Computed values

[r²SCAN] Mg2Sb2Se3SI2 (Cm, #8): average high-frequency dielectric constant = 7.656, direction-averaged n(0) = 2.767
[GGA-PBEsol] In2Al5As4Bi3 (R3m, #160), +1.6% strain applied along the [1-100] axis (remark: without LO-TO splitting): top zone-centre optical mode = 347 cm-1
[vdW-DF3-opt1] SrPb2Bi (P4/mmm, #123) (remark: without LO-TO splitting): top zone-centre optical mode = 125 cm-1
[r²SCAN] HfTiZnIn (P4mm, #99), biaxial ε_∥ = -1.2%, (001) plane (remark: without LO-TO splitting): top zone-centre optical mode = 229 cm-1